DFT results

| compound | symmetry | system | method | remark | result |
|---|---|---|---|---|---|
| trigonal LiMgMoCl₆ | P-31c, No. 163 | - | r2SCAN+U | - | energy above hull 12 meV/atom; density 2.83 g/cm³ |
| tetragonal Sr₄AsP₂ | I-42d, No. 122 | - | hybrid DFT (HSE06) | - | calculated band gap 0.00 eV |
| monoclinic AlNb₂Te₄ | P2₁/c, No. 14 | - | r2SCAN+rVV10 | - | magnetisation 0.030 T; spin polarisation at Fermi level 3 % |
| orthorhombic Cs₅NbO₄F₂ | Amm2, No. 38 | - | r2SCAN+rVV10 shifted to the HSE06 gap | - | refractive index at long wavelengths 1.67; electronic permittivity 2.80; refractive index at 589 nm 1.70; birefringence at long wavelengths 0.007; birefringence at 589 nm 0.008; Abbe number 47 |
| tetragonal MgPtAuIn | P4mm, No. 99 | - | DFT (r2SCAN) | - | absorption of a small sphere in water (400 to 700 nm) 20 μm²/μm³; absorption of a small sphere in water (700 to 1350 nm) 3.0 μm²/μm³ |
| rhombohedral Rb₂LiNp₃O₁₂ | R-3m, No. 166 | - | hybrid DFT (HSE06) | - | calculated least direct gap 2.80 eV; calculated band gap with spin-orbit coupling 2.34 eV; calculated least direct gap with spin-orbit coupling 2.34 eV |
| monoclinic KCeCl₅ | C2/c, No. 15 | - | r2SCAN+rVV10 | - | band centre from the valence band top (filled shells, Cl 3p) -1.20 eV |
| monoclinic MgTi₂O₄ | P2₁, No. 4 | - | r2SCAN+U shifted to the HSE06 gap | - | refractive index at 589 nm (along b) 1.94; refractive index at 589 nm (at 31° from a) 2.28; refractive index at 589 nm (at 31° from c) 2.40 |
| tetragonal Ca₂Pt₃CuSn₄ | P-4m2, No. 115 | - | DFT (r2SCAN) | - | reflectance (450 nm) 47 %; reflectance (550 nm) 60 %; reflectance (633 nm) 63 %; reflectance (650 nm) 63 % |
| hexagonal CaIr₆Ge₃Si | P-6m2, No. 187 | - | DFT (r2SCAN) | - | volume 15.4 Å³/atom |
| monoclinic KBeCl₃ | C2/m, No. 12 | - | r2SCAN+rVV10 | - | field gradient Vzz (K) 0.93 ×10²¹ V/m²; field gradient's asymmetry (K) 0.60; quadrupole coupling size (K) 1.36 MHz; highest NQR line (K) 0.720 MHz; field gradient Vzz (Be) -0.24 ×10²¹ V/m²; field gradient's asymmetry (Be) 0.94 |
| tetragonal V₅Cr₄Co | P4/mmm, No. 123 | - | DFT (r2SCAN) | - | plasma frequency 4.58 eV; rms Fermi velocity 3.52 ×10⁵ m/s; resistivity times mean free path 9.30 ×10⁻¹⁶ Ω m²; lowest plasma frequency 3.56 eV; highest plasma frequency 5.02 eV; resistivity times mean free path along best axis 7.66 ×10⁻¹⁶ Ω m² |
| monoclinic C₁₄H₁₆O₃ | P2₁/m, No. 11 | - | r2SCAN+rVV10 | elastically unstable | density 1.36 g/cm³ |
| orthorhombic Ca₃B₂N₄ | Cmce, No. 64 | - | DFT (r2SCAN) | - | electron density of states mass 0.47 m_e; effective density of conduction states at 300 K 8.2e+18 per cm³; distance to the next conduction band 0.13 eV; hole mass 1.4 m_e; hole density of states mass 2.2 m_e; effective density of valence states at 300 K 8.3e+19 per cm³ |
| tetragonal CaScSn | P4/nmm, No. 129 | - | DFT (r2SCAN) | - | magnetisation 0.14 T; spin polarisation at Fermi level 96 % |
| rhombohedral Sr₃Ce₃NpN₈ | R-3m, No. 166 | - | DFT (r2SCAN) | - | largest spin moment within a sphere 1.10 μB |
| Li3CdSi | Cmcm | - | DFT (r2SCAN) | - | plasma frequency 4.09 eV; rms Fermi velocity 7.56 ×10⁵ m/s; resistivity times mean free path 23.7 ×10⁻¹⁶ Ω m²; lowest plasma frequency 3.41 eV; highest plasma frequency 4.39 eV; resistivity times mean free path along best axis 21.3 ×10⁻¹⁶ Ω m² |
| trigonal LaGdCu₂O₄ | P-3m1, No. 164 | - | DFT (r2SCAN) | - | field gradient Vzz (La) 20.2 ×10²¹ V/m²; field gradient's asymmetry (La) 0.00; quadrupole coupling size (La) 101 MHz; highest NQR line (La) 21.6 MHz; field gradient Vzz (Gd) 29.0 ×10²¹ V/m²; field gradient's asymmetry (Gd) 0.00 |
| orthorhombic MgNi₆Zn₆ | Immm, No. 71 | - | DFT (r2SCAN) | - | reflectance (450 nm) 46 %; reflectance (550 nm) 56 %; reflectance (633 nm) 66 %; reflectance (650 nm) 68 % |
| rhombohedral NaPaAs₂ | R-3m, No. 166 | - | r2SCAN+rVV10 shifted to the HSE06 gap | - | refractive index at 589 nm (across c) 5.97; refractive index at 589 nm (along c) 3.54 |
| rhombohedral Mn₄PaSnS₈ | R3m, No. 160 | - | DFT (r2SCAN) | - | net spin moment (with spin-orbit coupling) 9.39 μB per formula unit |
| triclinic Y₃Fe₂Ru₄ | P-1, No. 2 | - | DFT (r2SCAN) | - | states at the Fermi level per eV per atom of its element (Y 4d) 0.41; states at the Fermi level per eV per atom of its element (Fe 3d) 0.62; states at the Fermi level per eV per atom of its element (Ru 4d) 1.04 |
| monoclinic BaSr₅O₆ | C2/m, No. 12 | - | DFT (r2SCAN) | - | hole mass (at 35° from a) 0.48 m_e; hole mass (at 35° from the normal to the ab plane) 9.6 m_e; hole mass (along b) 27 m_e |
| cubic TaFeIrAl | F-43m, No. 216 | Mössbauer hyperfine parameters of 193Ir | DFT (r2SCAN) | - | isomer shift against Ir metal (Ir) 1.23 mm/s |
| rhombohedral ScV₂Fe₉ | R-3m, No. 166 | - | DFT (r2SCAN) | - | states at the Fermi level per eV per atom of its element (Sc 3d) 0.19; states at the Fermi level per eV per atom of its element (V 3d) 1.12; states at the Fermi level per eV per atom of its element (Fe 3d) 0.37 |
| LiH4IO6·H2O | P-1 | - | r2SCAN+rVV10 shifted to the HSE06 gap | - | refractive index at long wavelengths 1.67; electronic permittivity 2.78; refractive index at 589 nm 1.69; birefringence at long wavelengths 0.098; birefringence at 589 nm 0.099; Abbe number 50 |
| monoclinic Ba₃Rh₂Sn₄ | C2/m, No. 12 | - | DFT (r2SCAN) | - | volume 30.1 Å³/atom |
| rhombohedral CrCl3 | R-3 | - | r2SCAN+U+rVV10 | - | electron mass (in the ab plane) 6.8 m_e; electron mass (along c) 4.5 m_e |
| orthorhombic Li₂PbNiO₄ | Imma, No. 74 | - | r2SCAN+U | - | energy above hull 20 meV/atom; density 6.84 g/cm³; formation energy with spin-orbit coupling -1.501 eV/atom |
| monoclinic Zn₂Si₂SbAs₃ | C2, No. 5 | - | DFT (r2SCAN) | - | field gradient Vzz (Zn) 1.21 ×10²¹ V/m²; field gradient's asymmetry (Zn) 0.44; quadrupole coupling size (Zn) 3.56 MHz; highest NQR line (Zn) 1.03 MHz; field gradient Vzz (Si) -0.53 ×10²¹ V/m²; field gradient's asymmetry (Si) 0.25 |
| Y4Ir3Pd | P4/mmm | - | DFT (r2SCAN) | - | interband ε2 (3 eV) 8.1; interband ε2 (5 eV) 12 |
| monoclinic Na₃CeI₄Br₂ | C2, No. 5 | - | hybrid DFT (HSE06) | - | sizes of the largest moments within atomic spheres (Ce) 1.00 μB |